InGaZnO4 (amorphous, low density, 5.53 g/cm³), hydroxyl's O at an O vacancy holding two H (charge +2) / HSE06 ΔSCF on r²SCAN geometries (remark: a learned potential made the glass; some sites include a lasting rearrangement of the glass) / 1σ width of the O 1s core-level shift (CLS) distribution for 8 sites 0.39 eV